With r2SCAN, we obtain for Cs4Rb4TeSe3 (I4mm) a density of 3.498 g/cm³, a mean distance to the nearest neighbour of 3.580 Å, a lattice constant a of 8.380 Å, a lattice constant c of 16.74 Å, a mean distance from Te to its 8 nearest neighbours of 3.728 Å and a mean distance from Se to its 8 nearest neighbours of 3.596 Å. Calculations on a (110) film of TiRu2Si (about 15 Å thick, with Sn for the outermost Si) with r2SCAN yield a work function of 4.29 eV. Calculations on V substituting for Hf (site 2 of 2) in Hf3Pd4Bi2Sb2 (Fmm2) (1 in 9) with r2SCAN yield a theoretical gap between filled and empty levels of 0.000 eV. With HSE06, we obtain for bismuth on the sulfur site (Bi(S)) (site 2 of 3) in Hg2Zn4S3Se3 (P1) (1/6 substitution) a theoretical widest gap near the Fermi level of 0.406 eV and a theoretical gap between filled and empty levels of 0.000 eV. With PBEsol, we obtain for the La2CoSi(11-20) surface (R3m) (10.1 Å slab) a theoretical band gap of 0.00 eV. With r2SCAN, we obtain for Ba3Hg10In (C2/m) a lattice constant a of 16.10 Å, a lattice constant b of 10.03 Å and a lattice constant c of 5.270 Å. Calculations on antimony on the molybdenum site (Sb(Mo)) in La2MoO5 (I4/m) (1/4 substitution) with r²SCAN+rVV10 yield a substitution energy of 2.42 eV. Calculations on a neutral Al vacancy in YSc2AlO6 (R3) (40-atom cell) with HISS yield a theoretical widest gap near the Fermi level of 3.717 eV, a theoretical gap between filled and empty levels of 2.480 eV, a net spin moment of the cell of 3 μB and a largest spin moment on one atom of 0.825 μB. With r2SCAN, we obtain for VNiP (P-62m) a density of states within about 0.4 eV of the Fermi level of 0.854 states/eV per atom. With PBEsol, we obtain for the Co8Au(001) surface (I4/mmm) (7.1 Å slab) a work function of 4.79 eV. With vdW-DF2, we obtain for cobalt on the tin site (Co(Sn)) in A15 Nb3Sn (1/8 substitution) a density of states within about 0.4 eV of the Fermi level of 1.235 states/eV per atom. Calculations on Pb substituting for Si in Hf3Si2 (P4/mbm) (1 in 12) with MACE-MPA-0 (machine-learned potential) yield a substitution energy of 2.82 eV. Calculations on a neutral Y vacancy in Y2HfP3 (P-3m1) (24-atom cell) with OFR2 yield a density of states within about 0.4 eV of the Fermi level of 0.217 states/eV per atom. Calculations on a neutral palladium-site vacancy (V(Pd)) in Zr3Pd2Zn7 (C2/m) (36-site supercell) with r²SCAN-L yield a density of states within about 0.4 eV of the Fermi level of 0.801 states/eV per atom. With PBEsol, we obtain for ThCr2Si2-type NpCo2Si2 (remark: not the ground state) a density of states within about 0.4 eV of the Fermi level of 1.672 states/eV per atom, a spin polarisation near the Fermi level of 61.42 % and a largest spin moment on one atom of 3.143 μB. Calculations on Ga substituting for Zn in Cu2ZnO4 (I41/amd) (1 in 4) with PBEsol (remark: not the ground state) yield a substitution energy of -1.72 eV.